First-principles data

| Compound | Space group | Case | Method | Remark | ΔE<sub>f</sub> [eV atom⁻¹] | experimental value |
|---|---|---|---|---|---|---|
| zinc-blende AlSb | - | - | DFT-PBE | - | -0.18 | formation enthalpy = -50.2 kJ/mol, or -0.26 eV/atom (zincblende, 300 K) |
| TiMoAl6 | C2/m | - | DFT-PBE | - | -0.37 | - |
| CdGeCl6 | R3 | sheet, 1 layer | PBE+D3(BJ) | - | -0.94 | - |
| NiGe | R-3m, rhombohedral | - | PW91 | doubtful: it includes the strain energy of another functional's geometry | -0.06 | - |
| RhCu | P-6m2, hexagonal | - | DFT-PBE | - | 0.09 | - |
| LaNi2Ge2 | I4/mmm | - | DFT-r2SCAN | doubtful: it includes the strain energy of another functional's geometry | -0.71 | - |
| Cd3SSeTe | #8 | - | DFT-PBEsol | - | -0.50 | - |
| YScTaNbO8 | P2 | - | DFT-PBE | doubtful: it includes the strain energy of another functional's geometry | -3.18 | - |
| OsRuP4 | P21/c | - | PET-OMat-S (machine-learned potential) | - | -0.57 | - |
| Al<sub>8</sub>P<sub>4</sub>SbAs<sub>3</sub> | R3m, rhombohedral | - | DFT-PBEsol | - | -0.43 | - |
| TiW | Cmmm, orthorhombic | - | PET-MAD-S 1.6 (machine-learned potential) | - | -0.05 | - |
| K<sub>2</sub>RbAu<sub>3</sub>Sb<sub>2</sub> | R3m, rhombohedral | - | PET-MAD-S 1.6 (machine-learned potential) | - | -0.53 | - |
| MgZrNi<sub>2</sub>In | Cmmm, orthorhombic | - | DFT-PBEsol | - | -0.32 | - |
| HfGe3O8 | P2/m | - | DFT (LDA) | doubtful: it includes the strain energy of another functional's geometry | -2.48 | - |
| LiZnPSe<sub>4</sub> | I-4, tetragonal | - | DFT-r2SCAN | doubtful: it includes the strain energy of another functional's geometry | -0.62 | - |
| Ta<sub>2</sub>Sn<sub>2</sub>Se<sub>7</sub>S | - | ultrathin sheet | DFT-PBE | doubtful: it includes the strain energy of another functional's geometry | -0.56 | - |
| PtPdNi<sub>2</sub>Si<sub>2</sub>Ge<sub>2</sub> | Pm, monoclinic | - | SCAN | doubtful: it includes the strain energy of another functional's geometry | -0.52 | - |
| In<sub>10</sub>Al<sub>2</sub>AsPSb<sub>10</sub> | P1, triclinic | - | DFT-PBE | - | -0.12 | - |
| Ge2STe | P21/m | - | DFT (LDA) | - | -0.17 | - |
| PdTeSe | P3m1, trigonal | - | DFT-PBEsol | - | -0.36 | - |
| ordered CoBr<sub>2.5</sub>Cl<sub>0.5</sub> | Amm2, orthorhombic | - | DFT (LDA) | doubtful: it includes the strain energy of another functional's geometry | -0.69 | - |
| Mg2CdZn3O6 | Cm | - | revPBE+D3(BJ) | doubtful: it includes the strain energy of another functional's geometry | -1.70 | - |
| WMo3Te2S6 | Pm | - | rev-vdW-DF2 | - | -0.79 | - |
| Cs<sub>4</sub>Sn<sub>3</sub>PbI<sub>12</sub> | Im-3m, cubic | - | optB88-vdW | - | -1.32 | - |
| rhombohedral SbI3 | R-3 | - | MACE-MPA-0+D3(BJ) (machine-learned potential) | - | -0.71 | formation enthalpy = -24 kcal/mol (298 K) |
| InI | Cmcm, orthorhombic | - | MACE-MPA-0 (machine-learned potential) | - | -0.60 | formation enthalpy = -116.3 kJ/mol (298 K) |
| Cs<sub>2</sub>Pt<sub>3</sub>S<sub>4</sub> | Fmmm, orthorhombic | - | optB88-vdW | - | -0.87 | - |
| Co2Cu | C2/m | - | DFT-PBE | - | 0.12 | - |
| Ga<sub>3</sub>AlAs<sub>3</sub>Sb | Cm, monoclinic | - | DFT-PBEsol | - | -0.27 | - |
| ordered W<sub>0.5</sub>Mo<sub>0.5</sub>N | P3m1, trigonal | - | DFT-PBE | - | -0.11 | - |
| Cs<sub>2</sub>SnCl<sub>2</sub>I<sub>4</sub> | I4/mmm, tetragonal | - | SevenNet-l3i5+D3(BJ) (machine-learned potential) | - | -1.37 | - |
| Ru<sub>5</sub>Si<sub>3</sub> | Pbam, orthorhombic | - | PET-OMat-S (machine-learned potential) | - | -0.44 | - |